Calculated properties

Task: estimate the r2SCAN on HSE06 geometries result for the scandium-gallium pair (Sc_Mg–Ga_Mg) in MgO [Fm-3m] (charge -1, spin 1/2, about C2v symmetry, nucleus: Mg with 6 O at 2.09 to 2.16 Å, 2.88 Å from the atom with the most spin, mean of 4 alike).
Answer: magnesium-25 quadrupole coupling constant eQV_zz/h 2.54 MHz and spin-up minus spin-down electron count in the atom's Voronoi cell 0.024 electrons